| Crystal | Space group | Case | Theory | Remark | Work function [eV] |
|---|---|---|---|---|---|
| Au2GaLaSi | P4/nmm | (100) surface, 10.8 Å film | r²SCAN | - | 4.08 |
| ScPd2Ga | P63/mmc | (11-20) surface, 10.6 Å film | PBEsol | - | 4.30 |
| TaPt3Ni | C2/c | (001) surface, 8.9 Å film | HSE06 | - | 5.14 |
| Mn5Nb4Zr | P4/mmm | (101) surface, 11.9 Å film | HSE12s | doubtful | 3.54 |